Simulation summary

tetragonal AuCrF3 in P4/mmm
functional: r²SCAN+U
net spin moment: 0.0 μB per atom

Fe3CoB3 in Cmcm
functional: r2SCAN
net spin moment: 1.0 μB per atom

Ta2VN5 in Cmcm
functional: r2SCAN
net spin moment: 0.0 μB per atom

orthorhombic BaB3C2N in Pmma
functional: r2SCAN
net spin moment: 0.0 μB per atom

tetragonal Rh3Pt5Zn4 in P4/mmm
functional: r2SCAN
net spin moment: 0.0 μB per atom

monoclinic Ga2MoO6 in C2
functional: r2SCAN
net spin moment: 0.0 μB per atom

tetragonal Ba3HfSe5 in P4/mbm
functional: r2SCAN
net spin moment: 0.0 μB per atom

Mn4O5(OH)3 in Cm
functional: r²SCANh
net spin moment: 0.1 μB per atom

SrSc2SiO6 in P212121
functional: r2SCAN
net spin moment: 0.0 μB per atom

tetragonal Fe2GaO4 in P4_122
functional: HSE06
net spin moment: 0.1 μB per atom
experimental value: Fe2GaO4 (spinel, Fd-3m): saturation moment per atom 0.667 μB (slowly cooled)

Ni2WO4(O2) in Pc
functional: r²SCAN+U
net spin moment: 0.0 μB per atom

NiAl2ZrN4 in Pc
functional: r2SCAN
remark: the magnetic order is undecided
net spin moment: 0.1 μB per atom

monoclinic Ni3Cu3Te in C2/m
functional: r2SCAN
remark: the magnetic order is undecided
net spin moment: 0.0 μB per atom

monoclinic AgMg2InS4 in Cm
functional: r2SCAN
net spin moment: 0.0 μB per atom

monoclinic Al6O8(O2) in C2/m
functional: r2SCAN
net spin moment: 0.0 μB per atom

monoclinic Pt2WO5 in Pm
functional: r2SCAN
net spin moment: 0.0 μB per atom